DFT results

Q: What does HSE06-D3(BJ)//r2SCAN+rVV10 give for the reaction O-H* + HfCl4 → O-HfCl3* + HCl at a full inhibitor layer of butyl(dimethylamino)dimethylsilane (bound by SiMe2(nBu)(NMe2) + H* → SiC6H15* + C2H7N; 2.5 per nm²) on a-HfO2 with an OH site density of 6.7 sites/nm² (1.19 nm² surface unit cell) (remark: not checked against measurements; one patch of a glass that a learned potential made; the top may be a constrained point on the way into the layer)?
A: The apparent barrier (transition state vs. separated reactants) is 0.72 eV and the ΔETS = ETS(with inhibitor) − ETS(without inhibitor), best site on each surface is 2.49 eV.

Task: estimate the ωB97M-V//r2SCAN+rVV10 result for the reaction O-H* + Ru(tmm)(CO)3 → O-Ru(CO)3(tmm·H)* (Ru(tmm)(CO)3 = tricarbonyl(trimethylenemethane)ruthenium) at a full inhibitor layer of (dimethylamino)trimethylsilane (bound by SiMe3(NMe2) → SiC3H9* + C2H6N*; 0.7 per nm²) on dehydrated amorphous SiO2 with 1.4 free OH groups per nm² and strained, exposed Si atoms (1.45 nm² surface unit cell) (remark: not checked against measurements; one patch of a glass that a learned potential made; the slab has a lower form).
Answer: apparent barrier (transition state vs. separated reactants) 0.60 eV, transition-state energy relative to the adsorbed state 1.41 eV, ΔETS = ETS(with inhibitor) − ETS(without inhibitor), best site on each surface 0.22 eV and reaction energy from the separated reactants to the adsorbed products -0.85 eV

Task: estimate the r2SCAN+rVV10 result for the reaction F* + Hf(NMe2)4 → NMe2* + HfF(NMe2)3 (Hf(NMe2)4 = tetrakis(dimethylamido)hafnium) on F-covered TiN(111) with all sites of the next N plane occupied by F (0.93 nm² surface unit cell) (remark: not checked against measurements; the gaseous product is hardly bound there; the product isn't quite the equation's).
Answer: reaction energy from the separated reactants to the adsorbed products 0.72 eV